Simulation summary

formula & space group & functional & cRPA Hund's coupling J for the frontier d bands [eV] & ion-to-ion electron-transfer cost over the orbitals' spread due to hopping & cRPA U/W ratio of the frontier d bands & on-site Coulomb repulsion U in the frontier d bands from constrained RPA [eV] \\
\hline
barium molybdenum oxide (Ba$_{2}$MoO$_{4}$) & I4/mmm & constrained RPA (on r²SCAN's bands without spin) & 0.27 & 0.79 & 0.81 & 2.8 \\